At the PBEsol level, the band of the twist of SiH2 bonded to two Si (mixed with the rock of SiH3 bonded to Si; one mode per cell) at the reacting site after the step Si2H6(g) → Si2H5* + H* (at two neighbouring top atoms (bare Si and bare Si)) on otherwise H-terminated Si(111) (simulation cell of 1.2 nm²) (remark: the product may have lower forms) shows a harmonic wavenumber of 651 cm-1. At the HSE06 level, iron substituting for aluminum in wurtzite aluminium nitride (charge +1, spin 2, about C3v symmetry, nucleus: Al with 4 N at 1.87 to 1.90 Å, 3.14 Å from the atom with the most spin, mean of 6 alike) (remark: the sign means little, as η is near 1) shows a quadrupole coupling eQVzz/h of ²⁷Al of -2.60 MHz and a field-gradient asymmetry η of 0.96. According to r²SCAN ΔSCF on HSE06 geometries, an O atom (bonded to 2 Hf at 2.04 to 2.21 Å and 1 Zr at 2.06 Å; 5.1 Å from the defect's centre; 2.8 Å into the amorphous Hf0.5Zr0.5O2 from the interface) at an O vacancy (charge -2; 5.6 Å into the amorphous Hf0.5Zr0.5O2 from the interface) in a stack of amorphous Hf0.5Zr0.5O2 on amorphous SiO2 (remark: atoms' shifts narrowly missed their lab check; one small model of the interface; includes a wider rearrangement of the stack) has a core-level O 1s binding-energy shift (relative to the mean line inside the amorphous Hf0.5Zr0.5O2 without the defect) of -0.41 eV. According to RPBE//rev-vdW-DF2, the surface reaction SiH4* + F* ⟶ SiH3* + HF* on the Si/Ti-terminated Ti5Si3(0001) slab (remark: the program warned about an electronic state; a lower path, on which other bonds change too, may exist; a much lower path may exist) has an activation barrier from the separately adsorbed reactants of 2.77 eV. At the r²SCAN level, a-In-Ga-Zn-O (In:Ga:Zn = 5:1:6) containing an H_i defect (162-atom model no. 6) (remark: a learned potential made the glass; the activation energy is too high, to judge by measurements) shows a long-range migration barrier from the deepest site (charge +1) of 0.94 eV. At the RPBE//rev-vdW-DF2 level, the reaction HCOOH* → HCO* + OH* on Mo(110) precovered with 7.1 CO per nm² (1.12 nm² cell) (remark: the layer rearranges into a higher form than its reference, and a lower one may exist) shows a reverse activation barrier from the separately adsorbed products of 1.22 eV. According to PBEsol on HSE06 geometries, the complex formed by strontium substituting for hafnium and nitrogen substituting for oxygen in m-hafnium dioxide (charge +2, spin 1/2, on the O site with 3 Hf at a mean 2.08 Å, about C1 symmetry, nucleus: Sr with 7 O at 2.27 to 3.03 Å and 1 N at 2.99 Å, part of the defect, 2.99 Å from the atom with the most spin) has a quadrupole coupling eQVzz/h of ⁸⁷Sr of 130 MHz and a net spin on the atom (in its Voronoi cell) of 0.001 electrons. At the ωB97X-D3(BJ) level, the reactant complex of the gas-phase abstraction Mo((CH3)3CN)2Cl2 + SiCl3 → Mo((CH3)3CN)2Cl + SiCl4 (multiplicity = 2) shows a Mo-Cl distance (bond that the reaction breaks) of 2.30 Å, a Mo-Cl Mayer bond order (bond that the reaction breaks) of 1.01, a Si-Cl distance (bond that the reaction forms) of 3.22 Å and a Si-Cl Mayer bond order (bond that the reaction forms) of 0.00. At the CCSD(T)//ωB97X-D3(BJ) level, the gas-phase reaction e + Mo(C2H4)(CO)3 → C2H4⁺ + Mo(CO)3 + 2e (remark: not checked against measurements) shows a thermochemical threshold energy at 0 K of 11.72 eV. According to r²SCAN, a Ga atom (bonded to 5 O; 3.90 Å from the defect) at an O vacancy holding one H (charge +1; as H on metal; the missing O was bonded to 1 In and 2 Zn; nearest metals Zn at 1.9 Å, In at 1.9 Å, Zn at 1.9 Å, Ga at 3.5 Å and Ga at 3.7 Å) in amorphous In-Ga-Zn-O (In:Ga:Zn = 1:2:1) (remark: not checked against measurements; a learned potential made the glass; includes a lasting rearrangement of the glass; without the cell's charged background, about 0.2 eV higher per unit of positive charge; with the core hole its sign may differ) has an initial-state Ga 1s binding-energy shift (relative to its element's mean in the defect-free film) of 0.05 eV and an initial-state Ga 1s binding-energy shift (relative to the same atom without the defect) of 0.13 eV. At the DD-PBE0 on HSE06 geometries level, B on N's site next to Mg on B's site in h-BN [P63/mmc] (at the measured lattice, charge +2, spin 1/2, about Cs symmetry) shows a net spin on all the B atoms of 0.74 electrons, a net spin on all the Mg atoms of 0.07 electrons and a net spin on all the N atoms of 0.20 electrons. At the ωB97M-V//ωB97X-D3(BJ) level, the gas-phase reaction Al(CH3)2Cl + PH3 → Al(CH3)(PH2)Cl + CH4 shows a Eckart tunneling factor at the highest transition state (100 °C) of 3.9, a Eckart tunneling factor at the highest transition state (200 °C) of 2.2, a Eckart tunneling factor at the highest transition state (300 °C) of 1.7 and a Eckart tunneling factor at the highest transition state (400 °C) of 1.4.